First-principles data

a-InGaZnO (In:Ga:Zn = 2:1:3), Zn atom (bonded to 4 O; 2.49 Å from the defect) at interstitial H (charge -1; as a hydroxyl; nearest metals Zn at 2.5 Å, In at 2.5 Å, Zn at 2.5 Å, Zn at 2.6 Å and In at 2.7 Å) by DFT-r2SCAN (remark: not checked against measurements; a learned potential made the glass; it may ionize in a larger cell; metals trap two of the electrons, and in HSE06 such forms are almost never as stable as charge +1; without the cell's charged background, about 0.2 eV higher per unit of positive charge; with the core hole its sign may differ) -> initial-state Zn 1s binding-energy shift (relative to its element's mean in the defect-free film) -0.05 eV, initial-state Zn 1s binding-energy shift (relative to the same atom without the defect) 0.22 eV
amorphous Ga-Zn-O with Ga:Zn = 1:1, Zn atom (bonded to 4 O; to 5 O without the defect; 2.39 Å from the defect) at an O vacancy holding one H (charge +1; as H on metal; the missing O was bonded to 2 Ga and 2 Zn; nearest metals Ga at 1.8 Å, Ga at 2.1 Å, Zn at 2.4 Å, Zn at 2.4 Å and Zn at 3.5 Å) by DFT-r2SCAN (remark: not checked against measurements; a learned potential made the glass; without the cell's charged background, about 0.2 eV higher per unit of positive charge; with the core hole its sign may differ) -> initial-state Zn 1s binding-energy shift (relative to its element's mean in the defect-free film) 0.21 eV, initial-state Zn 1s binding-energy shift (relative to the same atom without the defect) 0.43 eV
amorphous In-Ga-Zn oxide (In:Ga:Zn = 1:3:6), Zn atom (bonded to 4 O; 3.66 Å from the defect) at an O vacancy holding two H (charge 0; as two H on metals; the missing O was bonded to 2 Ga and 1 Zn; nearest metals Ga at 1.8 Å, Ga at 1.9 Å, Zn at 2.5 Å, Ga at 2.6 Å and Zn at 3.2 Å) by DFT-r2SCAN (remark: not checked against measurements; a learned potential made the glass; with the core hole its sign may differ) -> initial-state Zn 1s binding-energy shift (relative to its element's mean in the defect-free film) -0.31 eV, initial-state Zn 1s binding-energy shift (relative to the same atom without the defect) -0.01 eV
amorphous Ga-Zn-O with Ga:Zn = 1:5, Zn atom (bonded to 4 O; 3.90 Å from the defect) at an O vacancy holding two H (charge +2; as one H on metal and a hydroxyl; the missing O was bonded to 4 Zn; nearest metals Zn at 1.9 Å, Zn at 1.9 Å, Zn at 2.3 Å, Zn at 2.9 Å and Zn at 3.1 Å) by DFT-r2SCAN (remark: not checked against measurements; a learned potential made the glass; without the cell's charged background, about 0.2 eV higher per unit of positive charge; with the core hole its sign may differ) -> initial-state Zn 1s binding-energy shift (relative to its element's mean in the defect-free film) 0.39 eV, initial-state Zn 1s binding-energy shift (relative to the same atom without the defect) 0.02 eV